* elementary step SiIOC(CH3)(CHC(CH3)(O))* → SiOC(CH3)(CHC(CH3)(O))* + I* over the Si-terminated NiSi2(111) slab: RPBE//rev-vdW-DF2 (remark: close to its periodic image, so may depend on the cell's size) activation barrier from the adsorbed reactant 0.30 eV
* isolated slab with 5 metal-atom layers built from bulk P21/c ZrO2 in the (-111) orientation, with 4 adsorbed H2O per face in a 44 Å² surface unit cell: r2SCAN+rVV10 (remark: not checked against measurements) mean bond length of O bound to 3 cations (at the surface) 2.13 Å, mean Bader charge of O bound to 3 cations (at the surface) -1.32 e, mean bond length of O bound to 4 cations (at the surface) 2.20 Å, mean Bader charge of O bound to 4 cations (at the surface) -1.36 e, mean bond length of OH bound to 1 cation (at the surface) 2.17 Å, mean Bader charge of OH bound to 1 cation (at the surface) -0.69 e
* amorphous InGaZnO4, In atom (bonded to 6 O at 2.12 to 2.21 Å), defect-free, quenched sample 8: HSE06 on r2SCAN geometries (remark: such values missed their lab check, which had only other elements; a learned potential made the glass) quadrupole coupling C_Q of ¹¹⁵In 134 MHz
* amorphous In-Zn oxide (In:Zn = 1:2), O atom (bonded to 4 Zn; 3.25 Å from the defect) at an O vacancy (charge 0; the missing O was bonded to 1 In and 3 Zn; nearest metals In at 1.9 Å, Zn at 2.0 Å, Zn at 2.5 Å, Zn at 2.6 Å and Zn at 3.3 Å): r²SCAN (remark: not checked against measurements; a learned potential made the glass; the structure isn't a minimum in HSE06; includes a lasting rearrangement of the glass; with the core hole its sign may differ) initial-state O 1s binding-energy shift (relative to its element's mean in the defect-free film) 0.52 eV, initial-state O 1s binding-energy shift (relative to the same atom without the defect) 0.20 eV
* rutile GeO2, silicon interstitial (Si_i): r²SCAN Bader charge of the Si atom (defect charge +4) 3.32 e, Bader charge of the Si atom (defect charge +2) 3.19 e
* the gas-phase oxidative addition Fe(CO)4 + H2 → FeH2(CO)4: ωB97M-V on a saddle from the learned potential OrbMol-v2 (remark: not checked against measurements; DFT didn't confirm this saddle) transition-state electronic energy relative to the separated reactants (triplet path) 161.8 kJ/mol
* a-In–Ga–Zn–O with cation ratio In:Ga:Zn = 2:3:1, Ga atom (bonded to 4 O at 1.84 to 1.87 Å), quenched sample no. 2, free of defects: HSE06 on r2SCAN geometries (remark: such values missed their lab check; a learned potential made the glass; the sign means little, as η is near 1) quadrupole coupling C_Q of ⁷¹Ga -11.2 MHz
* tetragonal intermetallic LuAu4 in I4/m, no. 87, r2SCAN-relaxed structure: r2SCAN + Boltzmann transport with a constant mean free path (remark: this method missed its lab check) apparent carrier density from the size of the mean Hall coefficient at 295 K 2.73 ×10²² cm⁻³, Hall mobility at 295 K per nm of mean free path 1.41 cm²/(V s)